Computed values

| compound | space group | theory | remark | highest zone-center phonon frequency [cm-1] |
|---|---|---|---|---|
| tetragonal Ca4ZnSe5 | #119 | r²SCAN | without LO-TO splitting | 275 |